Computed values

r2SCAN+D3(BJ) run on AlB3As4 in Imm2, orthorhombic (remark: doubtful: it includes the strain energy of another functional's geometry) finished: E_f = 0.44 eV/atom
DFT-PBEsol run on Mg3Zn4O7 in R3m, rhombohedral, R3m atomic arrangement with 43% mixed pairs finished: volume = 11.9 Å3/atom